DFT results

* Li2TaNbO6 in C2/m: DFT-PBE calculated band-gap energy 3.78 eV
* cuprite (copper(I) oxide), +3% axial strain along [111] at fixed cross-section: LAK calculated band-gap energy 0.85 eV; vs expt.: unstrained Cu2O (cuprite, Pn-3m): band gap = 2.1 eV
* CrNb3S6 in P6322, +1% biaxial strain in the (10-10) plane: DFT-PBEsol calculated band-gap energy 0.00 eV
* HfSn<sub>2</sub>GeO<sub>8</sub> in Pmmm, #47: PBE0@PBE calculated band-gap energy 3.76 eV
* beta-SbO2 in C2/c: HSEsol calculated band-gap energy 3.32 eV; vs expt.: SbO2 (phase not stated): optical gap = 2.95 eV (UV spectroscopy)
* strontium lead zirconium oxide (SrPbZr<sub>2</sub>O<sub>6</sub>) in I-42m, #121, (001) plane strained biaxially by +3%: HSE03 calculated band-gap energy 4.27 eV
* intermetallic Nb<sub>3</sub>W<sub>4</sub>Mo in Cmm2, #35, (001) plane strained biaxially by -1%: vdW-DF calculated band-gap energy 0.00 eV
* boron antimonide in P-6m2, #187: LDA (VWN) (remark: doubtful: the gap is so narrow that the bands may be crossed or inverted) calculated band-gap energy 0.08 eV